Simulation summary

According to r2SCAN ΔSCF on r2SCAN+rVV10 geometries, a C atom (bonded to H, C and S; C-C 1.36 Å, C-S 1.71 Å) of intact adsorbed thiophene on clean α-Al2O3(0001) (0.73 nm⁻² coverage) (remark: not checked against measurements) has a core-level C 1s binding-energy shift (relative to C bonded to H, C and S in gaseous thiophene) of 0.05 eV, an initial-state part of the C 1s shift (relative to C bonded to H, C and S in gaseous thiophene) of 0.97 eV and a final-state (screening) part of the C 1s shift (relative to C bonded to H, C and S in gaseous thiophene) of -0.92 eV.
At the PBEsol ΔSCF on r2SCAN+rVV10 geometries level, a C atom (in C12H33HfN4; bonded to 3 H and N; one of 4 alike) of reacted Hf(NEtMe)4 (turned into C12H33HfN4 (with H from the slab, on O)) on Si(100)-(2×1) slab with one OH at the same end of every dimer in a row and one H at the opposite end (0.42 nm⁻² coverage) (remark: not checked against measurements; other products may be lower) shows a C 1s CLS (reference: C bound to 3 H and 1 N in gas-phase TEMAHf) of -1.29 eV.
At the PBEsol ΔSCF on r2SCAN+rVV10 geometries level, a C atom (in C3H9HfO3; bonded to 3 H and O; one of 3 alike) of the adsorbed product of the step N-H* + Hf(OMe)4 → N-Hf(OMe)3* + MeOH on β-Si3N4 (0001) with surface densities of 6.0 nm⁻² for NH2 and 6.0 nm⁻² for NH (0.67 nm⁻² coverage) (remark: not checked against measurements; the product may have lower forms) shows a binding-energy shift of the C 1s photoemission line relative to C attached to 3 H and one O in gaseous tetramethoxyhafnium of -1.98 eV.
According to HSE06 ΔSCF on r2SCAN+rVV10 geometries, a C atom (bonded to 2 H, C and Al; C-C 1.53 Å, C-Al 1.97 Å; one of 2 alike) of intact adsorbed AlEt3 on silylated SiO2 (α-cristobalite, (101) face) with 2.4 –OSi(CH₃)₃ and 2.4 residual OH per nm² (0.61 nm⁻² coverage) (remark: not checked against measurements; one of several forms of this termination) has a C 1s CLS (ref. C bonded to 2 H, C and Al in AlEt3 gas) of -1.86 eV.
According to RPBE ΔSCF on r2SCAN+rVV10 geometries, a C atom (bonded to H, 2 C and Ru; one of 5 alike) of intact adsorbed RuCpEt(CO)2 on clean (110) surface of molybdenum (0.89 nm⁻² coverage) (remark: not checked against measurements) has a core-level C 1s binding-energy shift (relative to C bonded to H, 2 C and Ru in gaseous RuCpEt(CO)2, after adding the adsorbate-free surface's work function) of -1.49 eV.
At the PBEsol ΔSCF on r2SCAN+rVV10 geometries level, a C atom (in C5H7O2; bonded to 3 H and C; one of 2 alike) of reacted acetylacetone (enol) (split into C5H7O2 (on Hf) and H (on N)) on aminated (001)-oriented monoclinic HfO2 with surface densities of 3.8 nm⁻² for bridging NH2 and 3.8 nm⁻² for bridging OH (0.95 nm⁻² coverage) (remark: not checked against measurements; the surface is metastable, as it has a lower form; other products may be lower) shows a C 1s binding energy shift relative to C bonded to 3 H and C in gas-phase Hacac (1.50 Å from its heavy neighbor) of -0.96 eV.
According to RPBE ΔSCF on r2SCAN+rVV10 geometries, a C atom (bonded to 2 H and 2 C; one of 2 alike) of intact adsorbed BuSH on Ru(0001)-p(2×2)-O (θ = 1/4, hcp sites) (0.99 nm⁻² coverage) (remark: not checked against measurements; the hole is probably overscreened in this small cell) has a core-level C 1s binding-energy shift (relative to C bonded to 2 H and 2 C in gaseous BuSH, 1.52 and 1.53 Å from its heavy neighbours, after adding the adsorbate-free surface's work function) of -0.81 eV.
According to PBEsol ΔSCF on r2SCAN+rVV10 geometries, a C atom (bonded to H, C and 2 Co) of intact adsorbed dicobalt hexacarbonyl tert-butylacetylene on bare RuAl(110) surface (1.00 nm⁻² coverage) (remark: not checked against measurements; at best metastable, as a reacted form is lower) has a core-level C 1s binding-energy shift (relative to C bonded to H, C and 2 Co in gaseous CCTBA, after adding the adsorbate-free surface's work function) of -1.90 eV.
According to r2SCAN ΔSCF on r2SCAN+rVV10 geometries, a C atom (bonded to 3 H and C; 4.0 Å above the adsorbate-free surface's top heavy atom) of intact adsorbed iPrOH on bare NiAl(110) surface (1.08 nm⁻² coverage) (remark: not checked against measurements; the hole is probably overscreened in this small cell; a charge-transfer final state, so the main line may lie higher) has a core-level C 1s binding-energy shift (relative to C bonded to 3 H and C in gaseous iPrOH, after adding the adsorbate-free surface's work function) of 0.29 eV and a final-state (screening) part of the C 1s shift (relative to C bonded to 3 H and C in gaseous iPrOH, after adding the adsorbate-free surface's work function) of -1.47 eV.
According to PBEsol ΔSCF on r2SCAN+rVV10 geometries, a C atom (in C4H10Al; bonded to 2 H, C and Al, and to Ni of the surface) of reacted AlEt3 (split into C4H10Al (on Ni) and C2H5 (on Si)) on bare Pnma-NiSi(010) (shortest cell edge along b) (0.89 nm⁻² coverage) (remark: not checked against measurements; the thin slab distorts; the surface is metastable, as it has a lower form; other products may be lower) has a core-level C 1s binding-energy shift (relative to C bonded to 2 H, C and Al in gaseous AlEt3, after adding the adsorbate-free surface's work function) of -0.93 eV.
According to PBEsol ΔSCF on r2SCAN+rVV10 geometries, a C atom (in C9H17HfN2; bonded to H, 2 C and Hf; one of 5 alike) of the adsorbed product of the step HfCp(NMe2)3 → Hf(C5H5)(NMe2)2* + NMe2* on bare TiN(100) surface (0.86 nm⁻² coverage) (remark: not checked against measurements; the program warned about the relaxation's electronic state; the product may have lower forms) has a core-level C 1s binding-energy shift (relative to C bonded to H, 2 C and Hf in gaseous HfCp(NMe2)3, after adding the adsorbate-free surface's work function) of -1.68 eV.
According to PBEsol ΔSCF on r2SCAN+rVV10 geometries, a C atom (in CH4AlO; bonded to 3 H and Al) of the adsorbed product of the step O-AlMe2* + H2O → O-AlMe(OH)* + CH4 (earlier: AlMe3 monomer binds at O-H and loses Me as CH4) on a-InGaZnO4 functionalized with OH at 6.9 groups/nm² (0.86 nm⁻² coverage) (remark: not checked against measurements; one small patch, and a learned potential made the glass; the surface is metastable, as it has a lower form; the product may have lower forms) has a C 1s XPS chemical shift vs. gas-phase Al(CH3)3 (its C bonded to 3 H and Al) of -1.64 eV.
According to r2SCAN ΔSCF on r2SCAN+rVV10 geometries, a C atom (in C5HF6O2, which has no bond to the surface; bonded to 3 F and C; one of 2 alike) of reacted hexafluoroacetylacetone (enol) (split into C5HF6O2 (with no bond to the surface) and H (on N)) on NH2/NH3-terminated AlN(0001) (3:1, one adsorbate on each top Al atom) (1.00 nm⁻² coverage) (remark: not checked against measurements; the slab has an unscreened polarization field; other products may be lower) has a C 1s photoelectron binding-energy shift ΔE_b measured from the C of a free hexafluoroacetylacetone (Hhfac) molecule that is bonded to 3 F and C at heavy-atom distances of 1.34, 1.34, 1.34 and 1.52 Å of -3.25 eV, an initial-state part of the C 1s shift (relative to C bonded to 3 F and C in gaseous Hhfac, 1.34, 1.34, 1.34 and 1.52 Å from its heavy neighbours) of -2.18 eV and a final-state (screening) part of the C 1s shift (relative to C bonded to 3 F and C in gaseous Hhfac, 1.34, 1.34, 1.34 and 1.52 Å from its heavy neighbours) of -1.07 eV.
According to r2SCAN ΔSCF on r2SCAN+rVV10 geometries, a C atom (in C8H8O2Ru; bonded to 2 H and 2 C; one of 2 alike) of reacted tricarbonyl(1,3-cyclohexadiene)ruthenium (split into C8H8O2Ru (on Cu) and CO (on Cu)) on clean (111) surface of copper (1.14 nm⁻² coverage) (remark: not checked against measurements; other products may be lower; the hole is probably overscreened in this small cell; a charge-transfer final state, so the main line may lie higher) has a core-level C 1s binding-energy shift (relative to C bonded to 2 H and 2 C in gaseous Ru(chd)(CO)3, after adding the adsorbate-free surface's work function) of -0.87 eV and a final-state (screening) part of the C 1s shift (relative to C bonded to 2 H and 2 C in gaseous Ru(chd)(CO)3, after adding the adsorbate-free surface's work function) of -1.49 eV.
At the PBEsol ΔSCF on r2SCAN+rVV10 geometries level, a C atom (in CH3Cl2Si; bonded to 3 H and Si) of reacted SiMeCl3 (split into CH3Cl2Si (on Ir) and Cl (on Ir)) on clean (111) surface of iridium (0.98 nm⁻² coverage) (remark: not checked against measurements; other products may be lower) shows a core-level C 1s binding-energy shift (relative to C bonded to 3 H and Si in gaseous SiMeCl3, after adding the adsorbate-free surface's work function) of -1.70 eV.
According to r2SCAN ΔSCF on r2SCAN+rVV10 geometries, a C atom (in C4H12HfN2; bonded to 3 H and N; C-N 1.46 Å) of the adsorbed product of the step Hf(NMe2)3* → Hf(NMe2)2* + NMe2* (earlier: Hf(NMe2)4 dissociates at its bond to NMe2) on bare wurtzite ZnO(10-10) surface (0.75 nm⁻² coverage) (remark: not checked against measurements; the product may have lower forms) has a C 1s BE shift from C attached to 3 H and one N in TDMAHf vapor of 0.17 eV, a C 1s binding-energy shift excluding final-state relaxation (reference: C bonded to 3 H and N in the gas-phase Hf(NMe2)4 precursor) of 1.44 eV and a final-state contribution to the C 1s binding energy shift relative to C bonded to 3 H and N in gas-phase Hf(NMe2)4 of -1.27 eV.